Computed values

amorphous InGaZnO4 of low density (4.75 g/cm³), Zn atom (bonded to 4 O; 2.51 Å from the defect) at interstitial H (charge +1; as a hydroxyl; nearest metals Ga at 2.4 Å, Zn at 2.5 Å, Zn at 2.7 Å, Zn at 2.7 Å and Zn at 3.2 Å) | LAK on r2SCAN geometries (remark: such values missed their lab check; a learned potential made the glass) | ⁶⁷Zn quadrupole coupling constant (C_Q) 24.8 MHz